First-principles data

crystal  symmetry  system  functional  remark  result
AlIn4AsSb4  P1  Pb at the In position (site 4 of 4), 1 out of 12  DFT (PBEsol)  -  theoretical occupied-unoccupied gap 0.000 eV
Rb4MnBr6  R-3c  neutral O interstitial, 44-atom cell  DFT (r2SCAN)  -  M_tot per cell 20 μB; largest on-site spin moment 4.637 μB
Zr3Al2  P42/mnm  (100) surface, 11.4 Å film  DFT (PBEsol)  -  workfunction 3.66 eV
Nb2Ta3HfN6  P3m1  neutral Hf vacancy defect, 48-atom host supercell, chemical potentials taken from the elemental phases  hybrid DFT (HSE06)  doubtful: it includes the strain energy of another functional's geometry  formation energy 1.42 eV
NiCaN  P42/mmc  Mg at the Ni position, 1 out of 8  DFT (r2SCAN)  -  D(E) averaged from about 0.4 eV below to about 0.4 eV above E_F 0.372 states/eV per atom; spin polarization near E_F -21.16 %; largest on-site spin moment 0.675 μB
Ti2HfZr3Ge2P  Amm2  -  optB86b-vdW  doubtful: it includes the strain energy of another functional's geometry  formation energy -0.93 eV per atom
Bi3SbO2S4  Cm  -  DFT (PBEsol)  -  V/N 21.7 Å³/atom
AlYO3  Pnma  H at the O position (5-fold site), with 4.17% hydrogen  MN15  -  theoretical max. energy gap near E_F 5.525 eV; theoretical occupied-unoccupied gap 3.323 eV; M_tot per cell 1 μB; largest on-site spin moment 0.289 μB